Calculated properties

[PET-OMat-S (machine-learned potential)] Ba2Pt6GaAs (space group R-3m): formation energy per atom = -0.7 eV/atom
[GAM] Sb2AsS2, 2D sheet: ionization potential (IP) = 4.4 eV
[PBEsol+D3] CaLaSe2 (space group P4/mmm): density of states N(E) averaged over approximately EF ± 0.4 eV = 0.337 states/eV per atom, polycrystalline shear modulus in the Voigt-Reuss-Hill approximation = 37.21 GPa, Young's modulus (Voigt–Reuss–Hill average) = 94.50 GPa, elastic constant C11 = 116.4 GPa, elastic constant C12 = 75.03 GPa, elastic constant C13 = 16.39 GPa
[HSE06] CdZnSi2As4 (space group I-4): formation energy per atom = -0.2 eV/atom
[r²SCAN] Ba3Rh (space group No. 63), (110)-oriented surface, 12.2 Å film: vacuum work function = 2.3 eV
[r²SCAN+D3(BJ)] Ta2W3S8Se2 (space group No. 1), Sb atom occupying a Ta lattice site (site 2 of 2), 1 in 4 (remark: doubtful: the average over energy may be far from the value at the Fermi level itself, and can even change the other way): density of states N(E) averaged over approximately EF ± 0.4 eV = 0.241 states/eV per atom
[HSE06] Ca2LaIr (space group Pnma), (010) surface, 4.8 Å film (remark: doubtful: it includes the strain energy of another functional's geometry): surface energy per unit area = 0.5 J m-2
[r²SCAN+D3(BJ)] SrI2 (space group R-3m): electron effective mass m* = 0.64 m_e
[PBE0] Ba2SeH2 (space group No. 139): calculated E_gap = 3.7 eV
[r²SCAN] In2AlPAs2 (space group No. 1), Si atom occupying an Al lattice site (next to 4 As), 1 in 4: calculated energy of the lowest unoccupied state relative to the highest occupied state = 0.000 eV
[GGA-PBEsol] Cu2GeS3 (copper germanium sulfide) (space group No. 44), Mo atom occupying a Cu lattice site, 1 in 10: density of states N(E) averaged over approximately EF ± 0.4 eV = 0.215 states/eV per atom
[r²SCAN+rVV10] thortveitite-type indium disilicate, W atom occupying a Si lattice site, 1 in 6: energy of substitution = 5.4 eV
[r²SCAN] ScAu3 (space group No. 59): lattice parameter a = 4.861 Å, cell parameter along the b axis = 5.905 Å, unit cell dimension c = 5.016 Å, mass per unit volume = 14.67 g cm⁻³, average nearest-neighbor distance = 2.882 Å, minimum distance between any two atoms = 2.881 Å
[rVV10] SnSe (tin selenide) (space group No. 11): direction-averaged hole mass mh (harmonic mean) = 0.176 m_e; vs observed: SnSe (orthorhombic, Pnma): hole mass 0.15 m_e (density-of-states)
[r²SCAN+SOC] Ta2Sn3S2Se8 (space group No. 156): density of states N(E) averaged over approximately EF ± 0.4 eV = 0.301 states/eV per atom
[HSE06] NaLiSeO4 (space group No. 82), N atom occupying an O lattice site, 6.25% N: calculated largest eigenvalue gap in the neighborhood of the Fermi level = 3.043 eV, calculated energy of the lowest unoccupied state relative to the highest occupied state = 3.043 eV, net μ_spin per cell = 1 μB, highest spin magnetic moment among all atomic sites = 0.586 μB
[TASK] AcHO2 (space group No. 11), (100)-oriented surface, 4.3 Å film: ionization potential (IP) = 4.4 eV
[r²SCAN] InGa3N2As2 (space group No. 6), neutral native As interstitial, 32-atom cell, from the pure elements: formation energy = 1.6 eV
[OFR2] Zr3Nb2N5 (space group No. 12), neutral H interstitial, 30-atom cell: density of states N(E) averaged over approximately EF ± 0.4 eV = 0.305 states/eV per atom
[r²SCAN+SOC] Y8As3Te4Se (space group No. 166), neutral missing Te atom (site 2 of 2), 32-atom cell, from the pure elements (remark: doubtful: it includes the strain energy of another functional's geometry): formation energy = 3.9 eV
[r²SCAN] Ru6Pt (space group No. 166), (11-20)-oriented surface, 4.0 Å film: calculated E_gap = 0.0 eV
[r²SCAN] MgLa2InN (space group P4/mmm), Fe substituting for Mg, 1 in 6: energy of substitution = 1.1 eV
[HISS+SOC] Sc2PtPd, (110)-oriented film, about 9 Å thick, with Li for the outermost Pd: density of states N(E) averaged over approximately EF ± 0.2 eV = 0.611 states/eV per atom
[HSEsol] Co3AlSi5 (space group C2/c), (110) surface, 9.7 Å film: vacuum work function = 4.8 eV